Calculated properties

Calculations on the cubic AuZn(110)/tetragonal InGaP₂(112) [zincblende (110)] interface with r2SCAN+rVV10 (remark: this method failed a lab check: work of separation) yield a work of separation of 1.49 J/m².
With r2SCAN+rVV10, we obtain for the trigonal MgI₂(0001)/trigonal SrZn₂As₂(0001) interface a work of separation of 0.302 J/m², a shortest distance across of 3.17 Å and an interface dipole of -0.996 eV.
With r2SCAN+rVV10, we obtain for the cubic ScAuSn(110)/tetragonal Ga₂AsP(100) [zincblende (110)] interface a work of separation of 1.49 J/m², a shortest distance across of 2.51 Å and an interface dipole of -0.289 eV.
With r2SCAN+rVV10, we obtain for the cubic GeTe(100)/tetragonal HgCdTe₂(001) [zincblende (100)] interface a work of separation of 0.318 J/m², a shortest distance across of 3.18 Å and an interface dipole of -0.0491 eV.
With r2SCAN+rVV10, we obtain for bilayer ZrTiS4 (remark: this method failed a lab check: work of separation) a work of separation of 0.296 J/m².
With r2SCAN+rVV10, we obtain for the trigonal CaI₂(0001)/cubic GaAs(111)A interface, lattice match 3 a work of separation of 0.208 J/m², a shortest distance across of 3.55 Å and an interface dipole of -0.260 eV.
Calculations on the orthorhombic perovskite NaMgF₃(010)/hexagonal GaN(112̄0) interface with r2SCAN+rVV10 yield a work of separation of 1.53 J/m², a shortest distance across of 2.06 Å and an interface dipole of -1.04 eV.
With r2SCAN+rVV10, we obtain for Re(0001) bonded to X2 oxyorthosilicate-structured Y₂SiO₅(1̄11) (remark: this method failed a lab check: a work of adhesion's change between two substrates) a work of separation of 1.30 J/m², a work of adhesion (at most twice the metal's surface energy) of 1.30 J/m² and a contact angle of 127 degrees.
With r2SCAN+rVV10, we obtain for the tetragonal TiAl₃(001)/cubic TiC(100) interface a work of separation of 2.94 J/m², a shortest distance across of 2.06 Å and a contact potential of -0.318 eV.
Calculations on the tetragonal SrO₂(001)/cubic FeS₂(100) interface with r2SCAN+rVV10 yield a work of separation of 0.386 J/m², a shortest distance across of 2.80 Å and an interface dipole of -0.0791 eV.
Calculations on Fm-3m PbS(110) on P2/c InTaO4(110) with r2SCAN+rVV10 yield a work of separation of 0.713 J/m², a shortest distance across of 2.32 Å and an interface dipole of -0.355 eV.
With r2SCAN+rVV10, we obtain for the L12 VRh₃(110)/tetragonal BAsO₄(100) interface (remark: this method failed a lab check: work of separation) a work of separation of 2.27 J/m².
With r2SCAN+rVV10, we obtain for the tetragonal Na₂HgO₂(001)/cubic MgS(100) interface a work of separation of 0.451 J/m², a shortest distance across of 1.98 Å and an interface dipole of -1.67 eV.
Calculations on the hexagonal Ta₃AlC₂(0001)/bcc W(110) interface, lattice match 2 with r2SCAN+rVV10 yield a work of separation of 6.52 J/m², a shortest distance across of 2.77 Å and a contact potential of 0.0904 eV.
Calculations on the cubic SrO(100)/monoclinic BiVO₄(010) interface with r2SCAN+rVV10 yield a work of separation of 0.927 J/m², a shortest distance across of 2.38 Å and an interface dipole of -3.11 eV.
Calculations on the orthorhombic V₃B₄(001)/rhombohedral Ba₃As₂O₈(0001) interface, lattice match 2 with r2SCAN+rVV10 (remark: this method failed a lab check: work of separation) yield a work of separation of 0.582 J/m².
With r2SCAN+rVV10, we obtain for the trigonal HfS₂(0001)/cubic K₂SnCl₆(111) interface a work of separation of 0.254 J/m², a shortest distance across of 3.58 Å and an interface dipole of -0.0264 eV.
Calculations on P63/mmc Co(10-11) on P-6m2 WC(10-11), fit 2 with r2SCAN+rVV10 yield a work of separation of 4.71 J/m², a shortest distance across of 2.08 Å and a contact potential of 0.591 eV.
With r2SCAN+rVV10, we obtain for Ru(0001) bonded to HfO₂(101) (tetragonal zirconia type) (remark: this method failed a lab check: a work of adhesion's change between two substrates) a work of separation of 1.68 J/m², a work of adhesion (at most twice the metal's surface energy) of 1.68 J/m² and a contact angle of 119 degrees.
With r2SCAN+rVV10, we obtain for the cubic ZrIr₃(111)/rhombohedral Bi₃Se₄(0001) interface a work of separation of 2.46 J/m², a shortest distance across of 2.34 Å and a contact potential of 0.00517 eV.
Calculations on Fm-3m Ag(100) on Fm-3m SrO(100) with r2SCAN+rVV10 (remark: this method failed a lab check: work of separation) yield a work of separation of 0.686 J/m².
With r2SCAN+rVV10, we obtain for the fcc Pb(110)/γ-Sr₂GeSe₄(100) interface (remark: this method failed a lab check: work of separation) a work of separation of 0.407 J/m².
With r2SCAN+rVV10, we obtain for the orthorhombic InPO₄(010)/tetragonal MgF₂(101) interface a work of separation of 0.780 J/m², a shortest distance across of 1.91 Å and an interface dipole of 0.932 eV.
With r2SCAN+rVV10, we obtain for the delafossite PtCoO₂(011̄2)/SiC(110) [F4̄3m] interface (remark: this method failed a lab check: work of separation) a work of separation of 2.74 J/m².